DFT results

[r²SCAN+D3(BJ)-ATM+SOC] Nb2VC2 (space group C2/m), (001) surface, 11.0 Å film: γ_surf = 3.00 J/m²
[PBEsol] Mg₄Cd₄S₄Te₃Se (space group I4/mmm): volume = 22.2 Å³/atom
[r2SCAN] CaCdCu₄O₆ (space group Pmm2): calculated energy band gap = 0.00 eV
[r2SCAN] Sc₄O₅(001) surface (space group I4/m), 8.6 Å thick film: γ_surf = 1.06 J/m²